Simulation summary

## bilayer of a-ZrO₂ on top of a-Al₂O₃, Al atom (bonded to 5 O at 1.81 to 2.05 Å; 1.8 Å from the defect's centre; 1.7 Å into the amorphous Al2O3 from the interface) at an O vacancy (charge +1; spin moment 1 μB; 0.1 Å into the amorphous Al2O3 from the interface) in a stack
HSE06 ΔSCF results
remark: atoms' shifts narrowly missed their lab check; one small model of the interface; the mean of any spin-split line; atoms move off their sites; the defect has rebonded away from its first site; the frozen core made Al's shifts 12% off in test molecules
Al 2p binding energy shift with respect to the same atom without the defect: 0.41 eV

## AlHCl₂ adsorbed on Al/Cu-terminated θ-CuAl₂ (101) slab
RPBE//rev-vdW-DF2 results
remark: the same calculation in rev-vdW-DF2 missed its lab check
ΔE_ads (negative for stable adsorption): -0.77 eV
formation energy referenced to solid Al and gas-phase HCl and H₂: -2.39 eV

## otherwise saturated H/Si(001)-(2×1) surface, reaction F* + H* → HF(g) (recombinative desorption) at facing atoms of two dimer rows (Ge-F and Ge-H), periodic cell with a 2.36 nm² cross section
r²SCAN+rVV10 results
zero-point energy correction to the activation energy: -0.11 eV

## cubic CeO₂, substitutional Zr on the Ce site
HSE06 results
remark: less sure for a partly filled d or f shell; r2SCAN misplaces the host's 4f levels; the host's gap may be too narrow
E(3+/2+) - E_VBM: 0.90 eV
E_CBM - E(3+/2+): 2.73 eV
E(2+/0) - E_VBM: 1.47 eV
E_CBM - E(2+/0): 2.16 eV

## aqueous-phase OH⁻-induced Zn–O cleavage of Zn(OH)(H₂O)₂–OSn(OH)₃ (a cluster representing an oxide of In, Ga, Zn or Sn, such as IGZO or ITO), extra explicit H2O: 3, etchant: 1 mol/L, reaction type: hydrolysis
PBE0-D3(BJ)/SMD//B3LYP-D4 results
remark: this method missed its lab check; the change with temperature is unreliable; the metal has fewer neighbors than in many solids, so may react far more easily than its film; the metal may hold too few waters; ωB97M-V's barriers on metals are below measured ones; forms with a further bridge, which can be much lower, were left out
log10 of the per-bond transition state theory rate in s⁻¹ at 80 °C in 1 M etchant: 6.3

## m-HfO₂, complex of substitutional Ba on the Hf site and substitutional Ti on the Hf site, defect charge -1, electron spin 1/2, point symmetry ~C1
HSE06 results
remark: this charge is never the stable one
total spin-up minus spin-down population of the Ba atoms: 0.01 electrons
total spin-up minus spin-down population of the Hf atoms: -0.02 electrons
total spin-up minus spin-down population of the O atoms: 1.02 electrons
total spin-up minus spin-down population of the Ti atoms: -0.01 electrons

## ordered Hf₀.₅Zr₀.₅O₂ in Pc, complex of substitutional W on the Hf site and an O self-interstitial, polar orthorhombic phase, Hf and Zr in alternate (001) planes, charge +1, spin 1/2, about C1 symmetry, nucleus: O with 1 Hf at 1.97 Å and 2 Zr at 2.01 to 2.08 Å, 2.48 Å from the atom with the most spin
DD-PBE0 on HSE06 geometries results
remark: this charge is never the stable one
a_iso(¹⁷O): -2.77 MHz
A_dip(¹⁷O) (A∥ = A_iso + 2A_dip): -2.49 MHz
electric quadrupole interaction constant eQV_zz/h of O-17: 1.07 MHz
local spin population from Voronoi analysis: 0.012 electrons

## adsorbate-free Ta (110) facet, Si atom (in C3H9Si; bonded to 3 C, and to 3 Ta of the surface) of reacted SiMe3Cl (split into C3H9Si (on Ta) and Cl (on Ta)), adsorbed at a surface density of 0.81 × 10¹⁴ per cm²
r²SCAN on r²SCAN+rVV10 geometries results
remark: other products may be lower
initial-state Bader charge of Si (no core hole): 1.54 e
Bader charge of Si with the core hole (hole charge included): 0.76 e
number of electrons gained by the adsorbate on core-hole formation from Bader analysis, which overestimates the charge transfer: 0.81

## Si(100)-(2×1), with one F on each dimer atom, surface F atom (bonded to Si, and to Hf of the adsorbate; 0.1 Å above the adsorbate-free surface's top heavy atom) beside intact adsorbed HfCp(NMe2)3, coverage 0.85 per nm²
HSE06 ΔSCF on r²SCAN+rVV10 geometries results
remark: its lab check passed, but had no case like this; partly dissociated, with a bond stretched by over 18%; at best metastable, as a reacted form is lower
binding energy Eb of the fluorine 1s level with respect to the vacuum level of the surface without adsorbates (calibrated to one measured line): 690.68 eV

## a-Al₂O₃ (7.2 OH/nm²), band of the bend of OH bonded to two Al (the highest in wavenumber of 4 such; one mode per cell) at the reacting site after the step O-H* + HfCl4 → O-HfCl3* + HCl, lateral cell size 1.1 nm²
PBEsol results
remark: not checked against measurements; one small patch, and a learned potential made the glass; other bonds also changed, which the equation doesn't show; the product may have lower forms; rough, from few k-points
per-cell infrared absorption intensity summed over x and y in the surface plane: 210 km/mol

## atomic H adsorbed on Rh(211) precovered with 2.2 hfac per nm², 1.78 nm² cell, hfac: hexafluoroacetylacetonate
r²SCAN+rVV10//rev-vdW-DF2 results
remark: the same calculation in rev-vdW-DF2 missed its lab check on clean surfaces; the layer rearranges into a lower form than its reference; the search may have missed a lower arrangement of the layer; the slab's lower magnetic state isn't used
ΔEf (vs. H₂(g)): -0.55 eV

## (0001) face of beta-Si₃N₄ bearing 6.0 OH and 6.0 NH species per square nanometre, C atom (in C16H40N4Ta, which has no bond to the surface; bonded to N and 3 C) of reacted Ta(NtBu)(NEt2)3 (turned into C16H40N4Ta (with H from the slab, with no bond to the surface)), adsorbed at a surface density of 0.67 × 10¹⁴ per cm²
r²SCAN ΔSCF on r²SCAN+rVV10 geometries results
remark: its lab check passed, but had no case like this; the surface is metastable, as it has a lower form; other products may be lower
binding energy Eb of the carbon 1s level with respect to the vacuum level of the surface without adsorbates (calibrated to one measured line): 291.96 eV

## interstitial fluorine just below the aluminum-terminated (100) surface of RuAl, fluorine overlayer of 5.6 atoms/nm² (4 per cell), most loosely bound atom at its most stable interstitial site 2.15–4.3 Å deep, others left adsorbed
rev-vdW-DF2 results
height of F relative to the top atomic plane of the clean surface: -2.33 Å
distance from the fluorine atom to its nearest aluminum neighbor: 1.86 Å
distance from the fluorine atom to its nearest ruthenium neighbor: 2.15 Å
distance between F and its nearest F neighbour in the adsorbed layer: 4.68 Å
q_Bader(F): -0.95 e

## ruthenium substituted on a Si site at the CSL interface between C54-type TiSi₂(001) and bilayer graphene, one solute per 0.59 nm², 1:4 surface-cell ratio, relative rotation 0.1°, graphene under -2.8% and -3.4% strain, lattice constants a < b < c
RPBE+D4 results
remark: not checked against measurements; an idealized interface, with no sites tried inside the graphene
minimum segregation energy over all sites, relative to a substitutional site in bulk TiSi₂ (negative if bound): -2.74 eV

## reaction Al(CH₃)₂Cl* → Al(CH₃)Cl* + CH₃* on Al/Ir-terminated IrAl(110) precovered with 9.8 F per nm², simulation cell of 1.02 nm² in the surface plane
RPBE//rev-vdW-DF2 results
remark: the layer has a lower arrangement that the search missed; the barrier may be too high, as the path starts above the reactants' lowest state; the saddle has no imaginary mode on a rigid slab; the surface itself rearranges; the layer rearranges into a higher form than its reference, and a lower one may exist; the search may have missed a lower arrangement of the layer; may include a further rebuilding of the surface; an earlier saddle may be higher; the clean surface's value is doubtful; further bonds break past the saddle
ETS(covered) − ETS(clean), both relative to the gas phase: 0.31 eV

## amorphous ternary oxide containing indium and gallium in a mole ratio of 2 to 1, O atom (bonded to 2 In and 1 Ga at 1.85 to 2.12 Å), undefected host, quenched structure no. 4
LAK on r²SCAN geometries results
remark: such values missed their lab check; a learned potential made the glass
¹⁷O quadrupole coupling C_Q (eQV_zz/h): 5.19 MHz

## the reaction H2* + F* → HF* + H* on Al/Rh-terminated RhAl(110) precovered with 9.9 F per nm², 1.01 nm² cell
RPBE//rev-vdW-DF2 results
remark: the surface itself rearranges; it may split as it lands; the layer rearranges into a lower form than its reference; the layer has a lower arrangement that the search missed; the barrier may be too high, as the path starts above the reactants' lowest state; the search may have missed a lower arrangement of the layer; may include a further rebuilding of the surface; only an estimate, as no saddle converged
activation energy Ea (reference: reactants adsorbed separately): 0.91 eV

## reaction Ir(EtCp)(cod)(g) + 1/2 CH3OH(g) → Ir(s) + cod(g) + EtCpH(g) + 1/2 HCHO(g), EtCpH: 1-ethylcyclopentadiene, cod: 1,5-cyclooctadiene
ωB97M(2) with measured sublimation enthalpies results
remark: the same calculation in ωB97M-V missed its lab check
heat of reaction at 298 K (ΔH): 1.59 eV

## TS2 for cleavage of the Si–N bond of Si(OH)₃–NHSiH₃ (silicon nitride cluster model) by aqueous HF, 1 further explicit water, etchant at 1 mol/L, associative path; at this point: Si-N breaks
B3LYP-D4/C-PCM results
d(Si–N) for the bond to the leaving group: 2.734 Å
abs(ν_imag): 73 cm⁻¹

## NbAs in I4₁md, freestanding 0.68-nm-thick (112)-oriented thin film, asymmetric slab of 6 atomic layers, ordered F adlayer of 3.2 atoms/nm² on the Nb-terminated top surface, T = 300 K, transport along [11-1]
r2SCAN results
remark: not checked against measurements; magnetic here, unlike the bulk, perhaps spuriously; functionals differ widely on its moments; very sensitive to the Fermi level; for the clean film: gapped, so only thermal carriers conduct and the value is very unsure
ballistic conductance ratio G/G_clean (same crystallographic direction): 1.36

## zincblende ZnO with 4.17% Ge and 4.17% charge-compensating vacancies on the cation sublattice, σ = 0, single SQS configuration, Zn₄₄Ge₂O₄₈
LDA results
remark: not checked against measurements
a-axis lattice constant: 4.489 Å

## hydroxylated wurtzite ZnO(10-10), with 3.0 terminal OH, 3.0 bridging OH and 3.0 H2O per nm², C atom (in C5HF6O2; bonded to 3 F and C; one of 2 alike) of reacted hexafluoroacetylacetone (enol) (split into C5HF6O2 (on Zn) and H (on O)), coverage 0.75 per nm²
PBEsol ΔSCF on r²SCAN+rVV10 geometries results
remark: its lab check passed, but had no case like this; other products may be lower
binding energy Eb of the carbon 1s level with respect to the vacuum level of the surface without adsorbates (calibrated to one measured line): 296.99 eV

## hydrolytic Si–O scission aided by NH₃(aq) in the Si(OSiH₃)(CH₃)₂-OSiH₃ cluster representing a low-k SiCOH dielectric, 3 additional explicit H₂O, etchant at 1 mol L⁻¹, associative reaction path
ωB97M-V/C-PCM//B3LYP-D4 results
remark: this method missed its lab check; the change with temperature is unreliable
log10 of the per-bond transition state theory rate in s⁻¹ at 80 °C in 1 M etchant: -2.6

## BiSbTe3 in P2/m, interstitial Pt, an ordered alloy, in the growth that favours it most, with chemical potentials relative to the elements of -1.14 eV for Pt
r²SCAN+rVV10 with HSE06 band edges results
remark: an unsure finite-size correction; a lower state may be missing; the defect may not keep this charge in a larger cell; not checked against measurements
formation energy at the VBM for charge state +4: 2.29 eV
formation energy at the VBM for charge state +3: 2.17 eV
formation energy at the VBM for charge state +1: 2.01 eV